## indium gallium oxide (amorphous, 2 In per 1 Ga), In atom (bonded to 5 O; 3.59 Å from the defect) at an O vacancy (charge 0; the missing O was bonded to 2 In and 1 Ga; nearest metals In at 1.9 Å, In at 2.1 Å, Ga at 2.2 Å, In at 3.6 Å and In at 3.6 Å)
HSE06 on r2SCAN geometries results
remark: such values missed their lab check, which had only other elements; a learned potential made the glass; it may ionize in a larger cell
QCC C_Q for In-115: -278 MHz

## amorphous InGaZnO4 of low density (5.24 g/cm³), In atom (bonded to 5 O; 3.69 Å from the defect) at interstitial H (charge +1; as a hydroxyl; nearest metals Ga at 2.4 Å, Ga at 2.6 Å, In at 2.8 Å, In at 3.1 Å and Zn at 3.3 Å)
r2SCAN meta-GGA results
remark: such values missed their lab check, which had only other elements; a learned potential made the glass; includes a lasting rearrangement of the glass
QCC C_Q for In-115: -237 MHz
electric field gradient asymmetry parameter: 0.52

## indium zinc oxide (amorphous, 2 In per 1 Zn), In atom (bonded to 5 O; 2.82 Å from the defect) at interstitial H (charge -1; as a hydroxyl; nearest metals Zn at 2.4 Å, Zn at 2.5 Å, In at 2.7 Å, In at 2.8 Å and In at 3.0 Å)
LAK on r2SCAN geometries results
remark: such values missed their lab check, which had only other elements; a learned potential made the glass; metals trap two of the electrons, and in HSE06 such forms are almost never as stable as charge +1; includes a lasting rearrangement of the glass; the sign means little, as η is near 1
QCC C_Q for In-115: 175 MHz

## amorphous mixed oxide of indium, gallium and zinc in the atomic proportions 10:1:1, In atom (bonded to 5 O; 3.13 Å from the defect) at interstitial H (charge -1; as H on metal; nearest metals Zn at 1.9 Å, Ga at 2.0 Å, In at 2.1 Å, In at 3.1 Å and In at 3.1 Å)
r2SCAN meta-GGA results
remark: such values missed their lab check, which had only other elements; a learned potential made the glass; usually not the lowest form at this charge
QCC C_Q for In-115: -366 MHz
electric field gradient asymmetry parameter: 0.32

## amorphous mixed oxide of indium, gallium and zinc in the atomic proportions 4:1:1, In atom (bonded to 4 O at 2.01 to 2.10 Å), defect-free, melt-quenched sample 7
LAK on r2SCAN geometries results
remark: such values missed their lab check, which had only other elements; a learned potential made the glass
QCC C_Q for In-115: 207 MHz

## amorphous In-Ga-Zn oxide (In:Ga:Zn = 2:1:2), In atom (bonded to 5 O at 2.04 to 2.29 Å), defect-free, quenched sample 5
LAK on r2SCAN geometries results
remark: such values missed their lab check, which had only other elements; a learned potential made the glass
QCC C_Q for In-115: 188 MHz

## amorphous In₂O₃, In atom (bonded to 5 O at 2.06 to 2.41 Å), defect-free, melt-quenched sample 6
r2SCAN with semicore states results
remark: such values missed their lab check, which had only other elements; a learned potential made the glass
QCC C_Q for In-115: 258 MHz

## indium gallium oxide (amorphous, 3 In per 1 Ga), In atom (bonded to 5 O at 2.05 to 2.30 Å), defect-free, melt-quenched sample 5
r2SCAN with semicore states results
remark: such values missed their lab check, which had only other elements; a learned potential made the glass; the sign means little, as η is near 1
QCC C_Q for In-115: -333 MHz

## indium zinc oxide (amorphous, 1 In per 2 Zn), In atom (neighbours O at 2.13, 2.15, 2.17, 2.19 and 2.46 Å; H at 1.84 Å; nearest metal In at 2.98 Å; 1.84 Å from the defect) at an O vacancy holding one H (charge +1; as H on metal; the missing O was bonded to 3 In and 2 Zn; nearest metals Zn at 1.9 Å, In at 2.1 Å, In at 2.5 Å, In at 2.7 Å and Zn at 2.7 Å)
HSE06 on r2SCAN geometries results
remark: such values missed their lab check, which had only other elements; a learned potential made the glass
QCC C_Q for In-115: 210 MHz
electric field gradient asymmetry parameter: 0.30

## amorphous In-Ga-Zn oxide (In:Ga:Zn = 5:1:6), In atom (bonded to 4 O at 2.03 to 2.10 Å), defect-free, quenched sample 5
LAK on r2SCAN geometries results
remark: such values missed their lab check, which had only other elements; a learned potential made the glass
QCC C_Q for In-115: -178 MHz

## indium gallium oxide (amorphous, 1 In per 1 Ga), In atom (bonded to 4 O at 2.01 to 2.15 Å), defect-free, melt-quenched sample 6
r2SCAN with semicore states results
remark: such values missed their lab check, which had only other elements; a learned potential made the glass
QCC C_Q for In-115: 355 MHz

## amorphous mixed oxide of indium, gallium and zinc in the atomic proportions 3:1:1, In atom (bonded to 5 O; 3.17 Å from the defect) at interstitial H (charge -1; as H on metal; nearest metals In at 1.7 Å, Ga at 2.4 Å, Ga at 2.9 Å, In at 2.9 Å and In at 3.2 Å)
LAK on r2SCAN geometries results
remark: such values missed their lab check, which had only other elements; a learned potential made the glass; usually not the lowest form at this charge
QCC C_Q for In-115: 166 MHz

## indium gallium oxide (amorphous, 1 In per 5 Ga), In atom (bonded to 6 O; 3.76 Å from the defect) at interstitial H (charge +1; as a hydroxyl; nearest metals Ga at 2.3 Å, Ga at 2.5 Å, In at 2.5 Å, Ga at 2.6 Å and Ga at 3.0 Å)
HSE06 on r2SCAN geometries results
remark: such values missed their lab check, which had only other elements; a learned potential made the glass
QCC C_Q for In-115: 174 MHz

## indium zinc oxide (amorphous, 5 In per 1 Zn), In atom (bonded to 6 O; 3.13 Å from the defect) at an O vacancy (charge +2; the missing O was bonded to 4 In; nearest metals In at 2.1 Å, In at 2.4 Å, In at 2.6 Å, In at 3.1 Å and In at 3.1 Å)
r2SCAN meta-GGA results
remark: such values missed their lab check, which had only other elements; a learned potential made the glass
QCC C_Q for In-115: 212 MHz
electric field gradient asymmetry parameter: 0.56

## amorphous mixed oxide of indium, gallium and zinc in the atomic proportions 2:3:1, In atom (bonded to 6 O at 2.11 to 2.24 Å), defect-free, melt-quenched sample 6
LAK on r2SCAN geometries results
remark: such values missed their lab check, which had only other elements; a learned potential made the glass
QCC C_Q for In-115: -114 MHz

## amorphous mixed oxide of indium, gallium and zinc in the atomic proportions 3:2:1, In atom (bonded to 5 O at 2.08 to 2.25 Å), defect-free, melt-quenched sample 7
r2SCAN with semicore states results
remark: such values missed their lab check, which had only other elements; a learned potential made the glass
QCC C_Q for In-115: 238 MHz

## amorphous In-Zn oxide (In:Zn = 1:1), In atom (bonded to 6 O; 3.24 Å from the defect) at interstitial H (charge -1; as H on metal; nearest metals Zn at 1.6 Å, In at 1.9 Å, Zn at 2.2 Å, In at 3.2 Å and In at 3.2 Å)
HSE06 on r2SCAN geometries results
remark: such values missed their lab check, which had only other elements; a learned potential made the glass; usually not the lowest form at this charge
QCC C_Q for In-115: 180 MHz

## indium gallium oxide (amorphous, 1 In per 2 Ga), In atom (bonded to 5 O; 3.31 Å from the defect) at an O vacancy (charge 0; the missing O was bonded to 3 Ga; nearest metals Ga at 1.6 Å, Ga at 2.0 Å, Ga at 2.1 Å, In at 3.3 Å and Ga at 3.4 Å)
r2SCAN meta-GGA results
remark: such values missed their lab check, which had only other elements; a learned potential made the glass; includes a lasting rearrangement of the glass
QCC C_Q for In-115: 333 MHz
electric field gradient asymmetry parameter: 0.62

## amorphous mixed oxide of indium, gallium and zinc in the atomic proportions 2:1:3, In atom (bonded to 6 O; 3.77 Å from the defect) at an O vacancy (charge 0; the missing O was bonded to 3 In and 1 Zn; nearest metals In at 1.9 Å, Zn at 2.3 Å, In at 2.4 Å, In at 2.5 Å and Zn at 2.8 Å)
HSE06 on r2SCAN geometries results
remark: such values missed their lab check, which had only other elements; a learned potential made the glass; it may ionize in a larger cell
QCC C_Q for In-115: -219 MHz

## amorphous mixed oxide of indium, gallium and zinc in the atomic proportions 1:4:1, In atom (neighbours O at 2.09, 2.15, 2.16 and 2.25 Å; H at 1.83 Å; nearest metal Ga at 3.21 Å; 1.83 Å from the defect) at interstitial H (charge -1; as H on metal; nearest metals In at 1.8 Å, In at 3.0 Å, Ga at 3.1 Å, Ga at 3.2 Å and Ga at 3.2 Å)
r2SCAN meta-GGA results
remark: such values missed their lab check, which had only other elements; a learned potential made the glass; usually not the lowest form at this charge; includes a lasting rearrangement of the glass
QCC C_Q for In-115: 141 MHz
electric field gradient asymmetry parameter: 0.56

## amorphous mixed oxide of indium, gallium and zinc in the atomic proportions 5:1:3, In atom (bonded to 5 O; to 6 O without the defect; 3.12 Å from the defect) at interstitial H (charge -1; as a hydroxyl; nearest metals In at 2.5 Å, In at 2.6 Å, In at 2.6 Å, Ga at 2.7 Å and Zn at 3.0 Å)
HSE06 on r2SCAN geometries results
remark: such values missed their lab check, which had only other elements; a learned potential made the glass; it may ionize in a larger cell; metals trap two of the electrons, and in HSE06 such forms are almost never as stable as charge +1; the sign means little, as η is near 1
QCC C_Q for In-115: -208 MHz